DFT results

According to r²SCAN molecular dynamics, one impact of a neutral 25 eV Ar atom on α-quartz SiO2(0001) with 9.7 geminal silanols per nm², after adding 2.8 HCl per nm² (along the surface normal, aiming point 0.1 Å from the uppermost Si atom, trajectory missing H 1.2 Å above the top by 1.83 Å and H 0.7 Å above the top by 1.46 Å, 0 K slab, depth d > 0 below the host's highest atom, d < 0 above it) (remark: one trajectory, not a mean) has a depth of the projectile (at 1.2 fs) of -4.96 Å, a depth of the projectile (at 7.1 fs) of -4.31 Å, a depth of the projectile (at 13 fs) of -3.66 Å, a depth of the projectile (at 19 fs) of -3.02 Å, a depth of the projectile (at 25 fs) of -2.37 Å and a depth of the projectile (at 31.1 fs) of -1.74 Å. According to PBEsol ΔSCF on r²SCAN+rVV10 geometries, a surface Hf atom (bonded to 4 O and 2 F, and to Cl of the adsorbate; 3.2 Å below the adsorbate-free surface's top heavy atom) beside intact adsorbed HfCl4 on non-crystalline HfO2 carrying 6.7 fluorine atoms per nm² of surface (coverage = 0.84/nm2) (remark: its lab check passed, but had no case like this; one small patch, and a learned potential made the glass; the surface is metastable, as it has a lower form; its calibration, in a metal, may not carry over; a bond of the surface opens; less sure for a transition metal in a compound) has a core-level Hf 4f7/2 binding energy (from the vacuum level of the adsorbate-free surface, calibrated to one measured line) of 22.28 eV. According to r²SCAN+rVV10//rev-vdW-DF2, the reaction CoCp(CO)2* → Co(cyclo[CCHCHCHCH])(CO)2* + H* on Si-terminated CoSi2(111) precovered with 2.0 (Cp) per nm² (periodic surface cell of 1.49 square nanometres) (remark: the same calculation in rev-vdW-DF2 missed its lab check on clean surfaces' barriers; the layer rearranges into a higher form than its reference, and a lower one may exist; the search may have missed a lower arrangement of the layer) has an activation barrier from the adsorbed reactant of 1.17 eV, an energy of the transition state relative to the gas-phase reactant of -0.16 eV and an energy of the transition state less that on the clean surface, both relative to the gas of 0.82 eV. According to ωB97M-V/SMD//B3LYP-D4, the fifth transition state in the aqueous cleavage of the Si-N bond of SiF2-NH in the ring SiF2NH(SiH2NH) (a cluster model of silicon nitride) by water (helped by H3PO4) (3 further explicit waters, etchant at 1 mol/L, associative path; at this point: Si-O breaks) has a Si-N Wiberg bond order (bond to the leaving group) of 0.44, an intrinsic atomic orbital charge on the central Si of 1.87 e and an intrinsic atomic orbital charge on the leaving N of -0.94 e. At the r²SCAN+rVV10//rev-vdW-DF2 level, the decomposition of H2O* to OH* + H* over Ru(0001) in the presence of coadsorbed cyclopentadienyl (Cp) at 1.9 nm⁻² (periodic surface cell of 1.59 square nanometres) (remark: not checked against measurements) shows a reaction energy (each species adsorbed separately) of -0.62 eV. At the RPBE on rescaled r²SCAN geometries level, a freestanding NW (wire axis ∥ [100], D = 0.57 nm) of OsSi (osmium monosilicide) [Pm-3m] (6 atoms/cell, cell formula Os3Si3) (remark: functionals differ widely on its moments; its moments gain little, and may vanish with more k-points) shows a largest atomic magnetic moment of 0.06 μB, a lowest atomic magnetic moment (negative if opposed to the largest) of -0.01 μB and a net sum of the atomic magnetic moments (per 6-atom cell) of 0.12 μB. According to HSE06 on r²SCAN geometries, an O atom (bonded to 1 In and 2 Ga; 3.57 Å from the defect) at interstitial H (charge +1; as a hydroxyl; nearest metals Ga at 2.3 Å, Ga at 2.4 Å, In at 2.5 Å, Ga at 3.0 Å and In at 3.0 Å) in amorphous In-Ga oxide (In:Ga = 1:2) (remark: such values missed their lab check; a learned potential made the glass) has a quadrupole coupling C_Q of ¹⁷O of 5.94 MHz. At the harmonic transition-state theory on rev-vdW-DF2 level, the reaction Al(N(CH3)2)(EtCp)* → Al(EtCp)* + N(CH3)2* on Al/Ir-terminated IrAl(110) (remark: this method missed its lab check on barriers; an adsorbate's ring lies on the surface, and has nearly left its metal; the barrier may be far too high, as the path may not begin at the reactant's lowest pose) shows a log10 of the forward rate constant in s⁻¹ (200 °C) of 1.5, a log10 of the forward rate constant in s⁻¹ (300 °C) of 3.6 and a log10 of the forward rate constant in s⁻¹ (400 °C) of 5.0. According to r²SCAN on r²SCAN+rVV10 geometries, a surface Ta atom (bonded to 5 N, and to Cl and Mo of the adsorbate; 0.4 Å below the adsorbate-free surface's top heavy atom; one of 2 alike) beside intact adsorbed MoCl5 on bare, distorted (100) surface of cubic TaN (coverage = 0.65/nm2) (remark: the thin slab distorts; the surface is metastable, as it has a lower form; may be in another magnetic state) has a Bader charge of Ta (ground state) of 1.94 e and a Bader charge of Ta (with the core hole, counting its charge) of 1.45 e. According to HSE06 on r²SCAN geometries, an O atom (bonded to 3 Ga; 3.09 Å from the defect) at an O vacancy with one H 2.5 Å away (charge -1; as H on metal; the missing O was bonded to 3 Ga; the metals nearest to the vacant site are Ga at 1.1 Å, Ga at 1.6 Å, Ga at 2.5 Å, Ga at 3.1 Å and Ga at 3.4 Å) in am-Ga2O3 (remark: such values missed their lab check; a learned potential made the glass; metals trap two of the electrons) has a quadrupole coupling C_Q of ¹⁷O of 5.90 MHz. At the r²SCAN+rVV10 level, antipolar orthorhombic (Pbca) HfO2 with Y on 6.25% of the cation sites and compensating vacancies on 1.56% of the O sites (clamped to the polar phase's (111) plane at -1% biaxial strain, in its own lowest orientation, one quasi-random Hf30Y2O63 cell) (remark: not checked against measurements) shows a shortest edge of the pseudocubic cell of 5.016 Å, a middle edge of the pseudocubic cell of 5.053 Å and a longest edge of the pseudocubic cell of 5.207 Å. At the DD-r²SCAN level, a vacancy on the germanium sublattice next to a phosphorus dopant on a silicon site in zinc-blende SiGe [F-43m] (ordered compound, not a random alloy, M_tot(q = 0) = 1 μB, M_tot(q = -1) = 0 μB) (remark: the same atoms are lower as another defect; a lower electronic state was found; such values missed their lab check) shows a vertical emission energy if radiative (electron capture at charge 0) of 0.27 eV, a vertical photoionization energy (electron release from charge -1) of 0.88 eV, a vertical emission energy if radiative (hole capture at charge -1) of 0.22 eV and a vertical photoionization energy (hole release from charge 0) of 0.83 eV. According to ωB97M-V/SMD//B3LYP-D4, the first transition state for breaking the Si-N bond of the cluster SiF3-N(SiH3)2 (modelling silicon nitride) by water in aqueous solution (2 further explicit waters, in pure water, associative path; at this point: Si-O forms) has a Si-N Wiberg bond order (bond to the leaving group) of 0.82, an intrinsic atomic orbital charge on the central Si of 2.03 e, an intrinsic atomic orbital charge on the leaving N of -1.35 e and a Si-O Wiberg bond order (forming bond) of 0.12. According to r²SCAN, Na migration by the interstitial mechanism in zinc-blende ZnSe [F-43m] (path: the lowest for long-range travel, charge +1) (remark: not checked against measurements) has a migration barrier of 0.93 eV, a migration volume (positive if pressure raises the barrier) of 6.4 Å³, a slope of the migration barrier with tensile biaxial strain in the (001) plane of -21 meV/%, a slope of the migration barrier with tensile strain under uniaxial stress along [110] (minimum over orientations) of -34 meV/% and a slope of the migration barrier with tensile strain under uniaxial stress along [110] (maximum over orientations) of 12 meV/%. According to r²SCAN, InAlP2 (P-4m2) with Ge on 6.25% of the P sites (1.4×10²¹ cm⁻³) (ordered alloy, periodic array of neutral dopants, at the undoped r2SCAN lattice, no spin-orbit coupling) (remark: not checked against measurements) has a Fermi level below the valence band edge (undoped host with as many holes in jellium) of 0.293 eV. According to optB86b-vdW on r²SCAN geometries, Zn migration by the vacancy mechanism in NbC [Fm-3m] (on Nb's site, paired with a vacancy of Nb) (remark: not checked against measurements) has a solute-vacancy binding energy (positive if they attract) of -0.07 eV.